Sc8Si3C3 (C2) by PBEsol (remark: doubtful: the cell and its end members may not have kept one structure) -> formation energy referenced to the I-43d phases of Sc4C3 and Sc4Si3 133.7 meV per atom